Calculated properties

compound & space group & case & functional & result \\
\hline
B2 HfCo & Pm-3m & - & r2SCAN & density of states within about 0.2 eV of the Fermi energy 0.396 states/eV per atom; average Fermi velocity 5.632 10⁵ m/s; largest local magnetic moment (spin contribution) 1.416 μB \\
Co2Ag2In3Al3 & Pm & -4.5% biaxial strain parallel to (001) & vdW-DF-C09 & density of states within about 0.2 eV of the Fermi energy 0.422 states/eV per atom; average in-plane normal stress (+ tensile, − compressive) -4.841 GPa \\
ZrNb2N3 & Immm & -1% biaxial strain parallel to (001) & LDA & density of states within about 0.2 eV of the Fermi energy 0.333 states/eV per atom \\
PtPbSTe & R3m & - & PBE & density of states within about 0.2 eV of the Fermi energy 0.401 states/eV per atom; average Fermi velocity 6.918 10⁵ m/s \\